Crystal; Space group; System; Functional; Remark; Fermi contact term a for ¹⁰⁷Ag [MHz]; (A_∥ − A_iso)/2 for ¹⁰⁷Ag [MHz]
diamond cubic silicon; Fd-3m, #227; H_{i}–Ag_{Si} center, charge 0, spin 1, about C3v symmetry, nucleus: Ag with 1 H at 1.96 Å and 3 Si at 2.43 to 2.44 Å, part of the defect, 2.43 Å from the atom with the most spin; PBEsol on HSE06 geometries; "transition-metal guests' couplings missed their lab check; not fully relaxed; the orbital term is left out, and may be large"; 10.1; 8.29
zincblende Si0.5Ge0.5; -; Ag_{Si}, an ordered alloy, charge -2, spin 1/2, about C1 symmetry, nucleus: Ag with 4 Ge at 2.44 to 2.49 Å, part of the defect, 2.49 Å from the atom with the most spin; PBEsol on HSE06 geometries; "transition-metal guests' couplings missed their lab check; the orbital term is left out, and may be large"; 2.56; -10.2